Simulation summary

* O3Sc2 (#167): DD-RSH-CAM offset of the lowest direct gap above the band gap calculated with DD-RSH-CAM 0.17 eV
* chalcopyrite MgN2Si: DD-RSH-CAM offset of the lowest direct gap above the band gap calculated with DD-RSH-CAM 0.23 eV
* ThSn6Ru4Te6 (R-3): DD-RSH-CAM with spin-orbit coupling offset of the lowest direct gap above the band gap calculated with DD-RSH-CAM 0.44 eV
* AlNaTe2 (#72): DD-RSH-CAM with spin-orbit coupling offset of the lowest direct gap above the band gap calculated with DD-RSH-CAM 0.10 eV
* Cs2LiO4V (#36): DD-RSH-CAM with spin-orbit coupling offset of the lowest direct gap above the band gap calculated with DD-RSH-CAM 0.08 eV
* CuBe2BS4 (Pnma): DD-RSH-CAM with spin-orbit coupling offset of the lowest direct gap above the band gap calculated with DD-RSH-CAM 0.19 eV
* NdLuSc2O6 (P21/m): DD-RSH-CAM (remark: 4f levels left out) offset of the lowest direct gap above the band gap calculated with DD-RSH-CAM 0.06 eV
* Cs2O3Se (#164): DD-RSH-CAM with spin-orbit coupling offset of the lowest direct gap above the band gap calculated with DD-RSH-CAM 0.08 eV
* H4MgSr (#36): DD-RSH-CAM with spin-orbit coupling offset of the lowest direct gap above the band gap calculated with DD-RSH-CAM 0.56 eV
* Ca2Mo2O12Rb3V (#5): DD-RSH-CAM with spin-orbit coupling offset of the lowest direct gap above the band gap calculated with DD-RSH-CAM 0.00 eV
* α-B6O: DD-RSH-CAM offset of the lowest direct gap above the band gap calculated with DD-RSH-CAM 0.00 eV
* O4SnZr (#13): DD-RSH-CAM with spin-orbit coupling offset of the lowest direct gap above the band gap calculated with DD-RSH-CAM 0.00 eV